First-principles data

Calculations on the (100) face of Ir$_{3}$Cu$_{4}$Al$_{3}$ [P2/m] (t$_{film}$ = 16.9 Å) with HSE06 (remark: doubtful: it includes the strain energy of another functional's geometry) yield a specific surface energy of 1.9 J/m2.